## monoclinic ZrO2 (P21/c), C on O's site next to Ca on Zr's site, charge -1, spin 1/2, on the O site with 3 Zr at a mean 2.09 Å, about C1 symmetry, nucleus: Zr with 6 O at 2.05 to 2.31 Å and 1 C at 2.25 Å, 2.25 Å from the atom with the most spin
HSE results
remark: the isotropic part is numerically unsure by about 3 MHz; the isotropic part lacks core polarization
⁹¹Zr principal hyperfine coupling constant of smallest magnitude: 7.97 MHz
zirconium-91 principal hyperfine coupling (intermediate in magnitude): 12.5 MHz
⁹¹Zr hyperfine interaction tensor eigenvalue of greatest magnitude: 13.2 MHz